Formula	Case	Theory	Remark	Result
interstitial H in amorphous In-Ga-Zn oxide (In:Ga:Zn = 10:1:1)	177-atom sample no. 2	r²SCAN + transition-state theory	a learned potential made the glass; the activation energy is too high, to judge by measurements	log10 of the defect diffusion coefficient in cm²/s for charge state +1 at 100 °C -19.9; log10 of the defect diffusion coefficient in cm²/s for charge state +1 at 200 °C -15.8; log10 of the defect diffusion coefficient in cm²/s for charge state +1 at 300 °C -13.1; log10 of the defect diffusion coefficient in cm²/s for charge state +1 at 400 °C -11.2
reaction Ti(N(CH3)2)2(NH)Cl* → Ti(N(CH3)2)2NCl* + H* on N/Ti-terminated TiN(100)	-	harmonic transition-state theory on r²SCAN+rVV10//rev-vdW-DF2	the same calculation in rev-vdW-DF2 missed its lab check on barriers	log10(k1/s⁻¹), forward step, T = 200 °C -3.4; log10(k1/s⁻¹), forward step, T = 300 °C -0.6; log10(k1/s⁻¹), forward step, T = 400 °C 1.4; base-10 logarithm of the per-site reverse rate constant in s⁻¹ at 300 °C and unit coverages 5.0
hydroxylated m-ZrO2(-111) with 4.5 bridging OH/nm²	bis(cyclopentadienyl)dihydridomolybdenum adsorbed, 1.33 nm² cell	HSE06-D3(BJ)//r²SCAN+rVV10	not checked against measurements; includes a rearrangement of the surface	energy change on adsorption of the intact molecule (negative if bound) -1.21 eV
non-crystalline In–Ga–Zn oxide with [In]:[Ga]:[Zn] = 4:2:3	96 O atoms, defect-free, quenched sample 2	DFT-r2SCAN	such values missed their lab check; a learned potential made the glass	mean absolute ¹⁷O quadrupolar coupling constant C_Q over all sites 3.61 MHz; mean absolute value of C_Q (e²qQ/h) for ¹⁷O at the 40 sites bound to 3 metal centres 4.89 MHz; mean absolute value of C_Q (e²qQ/h) for ¹⁷O at the 56 sites bound to 4 metal centres 2.70 MHz